[DFT (PBEsol)] trigonal SnTi3C2Se2 (space group No. 156), at 4 GPa: mean atomic volume = 14.3 Å3/atom
[hybrid DFT (HSE06)] rhombohedral CaCu3SiGe3O12 (space group No. 148): mean atomic volume = 9.1 Å3/atom